First-principles data

low quartz (silica), V_Si-H_i associate, charge +1, spin 1, about C1 symmetry, nucleus: O with 2 Si at 1.69 to 1.70 Å, part of the defect, 2.87 Å from the atom with the most spin; HSE; isotropic ¹⁷O HFCC 1.27 MHz; anisotropic ¹⁷O hyperfine coupling constant b (A∥ = a + 2b) -0.24 MHz; ¹⁷O C_Q -7.65 MHz; asymmetry parameter of the electric-field-gradient (EFG) tensor 0.12; Voronoi spin population of the atom 0.001 electrons
amorphous In-Ga-Zn-O (In:Ga:Zn = 1:3:6), H atom (neighbours Ga at 1.73 Å (which has 3 O), Zn at 1.85 Å (3 O), Zn at 2.15 Å (3 O); nearest O at 2.68 and 2.75 Å) at an O vacancy holding two H (charge +2; as one H on metal and a hydroxyl; the missing O was bonded to 1 In, 1 Ga and 2 Zn; nearest metals Ga at 1.9 Å, Zn at 2.0 Å, Zn at 2.2 Å, In at 3.1 Å and Ga at 3.5 Å); HSE06 on r2SCAN geometries (remark: such values missed their lab check, which had only other elements; a learned potential made the glass; the sign means little, as η is near 1); ²H C_Q 0.039 MHz; EFG tensor asymmetry 0.90
ligand substitution [Al(H2O)6]³⁺ + C6H4NO2⁻ → [Al(C6H4NO2)(H2O)4]²⁺ + 2 H2O in water, ligand, in any protonation state: picolinate; r2SCAN-D4/SMD//B3LYP-D4 with 12 explicit outer waters (remark: the same calculation in ωB97M-V/SMD missed its lab check; the method's mean absolute error on like measurements is 1.9 log units); log10 of the association constant at 25 °C 6.5
bare Ru(0001), reaction Ru(acac)2(CO)2 → Ru(acac)2(CO)* + CO* (Ru(acac)2(CO)2 = bis(acetylacetonato)dicarbonylruthenium), 1.57 nm² cell; optB88-vdW//r2SCAN+rVV10 (remark: r2SCAN+rVV10 missed its lab check on barriers); E_TS − E(separated reactants) -2.87 eV
a-InGaZnO4 (low density, 5.24 g/cc), O atom (neighbours Ga at 1.88 Å (which has 3 O), Ga at 1.88 Å (4 O), Zn at 2.08 Å (4 O), Zn at 2.34 Å (4 O); 2.84 Å from the defect) at an O vacancy holding one H (charge +1; as H on metal; the missing O was bonded to 1 In, 1 Ga and 1 Zn; nearest metals Ga at 1.5 Å, Zn at 2.4 Å, In at 3.3 Å, Zn at 3.4 Å and Zn at 3.4 Å); r²SCAN (remark: such values missed their lab check; a learned potential made the glass); ¹⁷O quadrupole coupling C_Q (eQV_zz/h) 3.97 MHz; EFG tensor asymmetry 0.57
N on O's site in amorphous In-Zn oxide (In:Zn = 1:3), at an O site originally bonded to Zn at 1.99 Å, Zn at 2.02 Å, In at 2.13 Å, In at 2.30 Å; r²SCAN (remark: a learned potential made the glass; not checked against measurements, and a related check on crystals missed; one site in one model); transition level ε(1+/1−) measured from the VBM 0.05 eV
clean TiN(100), bis(cyclopentadienyl)ruthenium adsorbed on a full inhibitor layer of acetylacetone (enol) (bound by Hacac → C5H7O2* + ½ H2; 3.4 per nm²), less one molecule per cell,, supercell area of 1.78 nm²; transition-state theory on r2SCAN+rVV10 (remark: not checked against measurements; with estimated vibrations); Arrhenius activation energy for molecular desorption (250 °C) 0.45 eV; log10(ν_des / s⁻¹) for desorption of the intact molecule at 250 °C 16.3; log10[k_des,mol (s⁻¹)] at 150 °C 10.9; log10[k_des,mol (s⁻¹)] at 250 °C 12.0; log10[k_des,mol (s⁻¹)] at 350 °C 12.7
Ge(100)(2×1) with two H atoms per dimer (one on each Ge), etch step (*Ge)2(*GeH)GeH + HCl(g) → (*Ge)(*GeH)GeHCl + *GeH (HCl breaking the Ge-Ge back bond), in-plane cell area of 1.28 nm²; r2SCAN+rVV10; change in zero-point energy from the adsorbed reactant to the transition state -0.06 eV; ZPE(TS) − ZPE(separated reactants) -0.04 eV; ZPE(adsorbed reactant state) − ZPE(separated reactants) 0.03 eV; zero-point energy correction to the reaction energy relative to the separated reactants 0.05 eV
the reaction Al(CH3)Cl* → AlCl* + CH3* on Mo(321); r2SCAN+rVV10//rev-vdW-DF2 (remark: this method puts whole depositions too far uphill); reaction energy relative to isolated adsorbed species, without coadsorbate interactions -0.85 eV
dissociative electron capture by gaseous BF3 to give BF2 + F⁻; r2SCAN-D4//ωB97X-D3(BJ) (remark: not checked against measurements); thermochemical reaction threshold ΔE(0 K) 3.84 eV
gaseous Zr(NEtMe)4, name: tetrakis(ethylmethylamido)zirconium (TEMAZ); ωB97X-D3(BJ); energy of zero-point vibrations 12.036 eV
wurtzite Al0.67Sc0.33N(0001) film sandwiched between two Al(111) electrodes under short-circuit boundary conditions, 16-cation-plane alloy film, zigzag-chain minority-cation order, Al (fcc) strained to match, abrupt contacts, single-domain state, planes indexed from the contact P points away from; r2SCAN+rVV10 (remark: not checked against measurements; an electrode reconstructed); layer-averaged cation Bader charge (cation layer 1) 2.22 e; layer-averaged cation Bader charge (cation layer 2) 2.23 e; layer-averaged cation Bader charge (cation layer 3) 2.23 e; layer-averaged cation Bader charge (cation layer 4) 2.23 e; layer-averaged cation Bader charge (cation layer 5) 2.23 e; layer-averaged cation Bader charge (cation layer 6) 2.23 e
monoclinic hafnium oxide, N_i-N_i associate, charge +4, Ci symmetry, local vibrational mode: the 4th highest of 5, shared by the defect's N and N; r²SCAN; proportion of the vibrational mode's kinetic energy carried by one atom of the defect's nitrogen pair 0.27; E_kin(atom)/E_kin(mode) for the other of the two N atoms in the defect 0.27; proportion of the vibrational mode's kinetic energy carried by an O neighbour 1.41 Å away from the N of the defect (greater share of 2 such neighbours) 0.10; proportion of the vibrational mode's kinetic energy carried by an O neighbour 1.41 Å away from the N of the defect (lesser share of 2 such neighbours) 0.10; proportion of the vibrational mode's kinetic energy carried by an O neighbour 1.42 Å away from the N of the defect (greater share of 2 such neighbours) 0.08; proportion of the vibrational mode's kinetic energy carried by an O neighbour 1.42 Å away from the N of the defect (lesser share of 2 such neighbours) 0.08
bare Cu(111), reaction MoCl3* → MoCl2* + Cl* (further dissociation; following MoCl5 → MoCl4* + Cl* and then MoCl4* → MoCl3* + Cl*; the grafted Mo is bonded to four Cu of the surface), 0.88 nm² cell; transition-state theory on RPBE//r2SCAN+rVV10 (remark: not checked against measurements); log10(k/s⁻¹) at 100 °C 6.8; log10(k/s⁻¹) at 200 °C 7.9; log10(k/s⁻¹) at 300 °C 8.6; log10(k/s⁻¹) at 400 °C 9.1
dissociative electron attachment to gas-phase CH2FCl yielding CHFCl⁻ + H; PBE0-D3(BJ)//ωB97X-D3(BJ) (remark: not checked against measurements); thermochemical reaction threshold ΔE(0 K) 3.09 eV
a-InGaO (In:Ga = 1:1), Ga atom (bonded to 5 O at 1.85 to 2.14 Å), defect-free, melt-quenched sample 4; LAK on r2SCAN geometries (remark: such values missed their lab check; a learned potential made the glass); C_Q (e²qQ/h) of ⁷¹Ga -15.0 MHz
4H-silicon carbide, O_i defect, lowest-energy state along the hop path; GGA-PBEsol (remark: a rival form or path lies close; not checked against measurements); lowest principal elastic dipole moment at charge 0 (positive sign: defect expands the lattice) 2.9 eV; middle principal value of the elastic dipole tensor P_ij at q = 0 (positive = expands the crystal) 7.7 eV; elastic dipole tensor, max. principal value (q = 0, > 0 for expansion) 29.8 eV
single Cr atom adsorbed on Si(111) with a monolayer of H (one atop each top-layer Si atom); rev-vdW-DF2 (remark: the same calculation in r2SCAN+rVV10 missed its lab check on metal adatoms); E_ads (vs. isolated atom, negative = bound) -1.093 eV
isolated neutral La–Tl atom pair, lowest-energy state found, with respect to the isolated atoms; scalar-relativistic CCSD(T) (remark: not checked against measurements; lacks spin-orbit coupling, which matters here); interaction energy at a separation of 2 Å 7.868 eV; interaction energy at a separation of 2.2 Å 3.183 eV; interaction energy at a separation of 2.4 Å 0.918 eV; interaction energy at a separation of 2.6 Å -0.267 eV; interaction energy at a separation of 2.8 Å -0.909 eV
the aqueous reaction CH3COOH + Al(OH)2(NHAl(OH)2(H2O))(H2O) → Al(OH)2(OC(O)(CH3))(H2O) + Al(OH)2(NH2)(H2O), undissociated molecules at 1 mol/L in pure water, no explicit solvent; ωB97M-V/SMD//B3LYP-D4 (remark: checked against only a few measurements); ΔG of reaction (25 °C) -44.5 kJ mol⁻¹; electronic energy change of the reaction -41.4 kJ mol⁻¹
gas-phase silylation reaction SiH2Cl2 + Si2H6 → SiH3SiH2Cl + SiH3Cl; ωB97X-D3(BJ); Δ‡S at 298 K and 1 bar (singlet PES, referenced to separated reactants) -165.9 J/(mol K); zero-point energy of the singlet transition state relative to the separated reactants 8.2 kJ mol⁻¹
N_O defect in a-Ga-Zn-O (Ga/Zn = 2/1), O site, originally CN = 4 with r(Ga–O) = 1.85, 2.03 Å and r(Zn–O) = 2.12, 2.15 Å; HSE (remark: a learned potential made the glass; not checked against measurements, and a related check on crystals missed; one site in one model; includes a lasting rearrangement of the glass); transition level ε(1+/1−) measured from the VBM 1.59 eV
orthorhombic titanium disilicide (Cmcm), Al_Ti defect; r2SCAN + defect scattering theory (remark: not checked against measurements); Δρ_0,avg/c in the dilute limit 44.5 μΩ cm per at.%; a-axis residual resistivity per atomic percent in the dilute limit 34.7 μΩ cm per at.%; Δρ_0,b/c in the dilute limit 77.5 μΩ cm per at.%; c-axis residual resistivity per atomic percent in the dilute limit 21.4 μΩ cm per at.%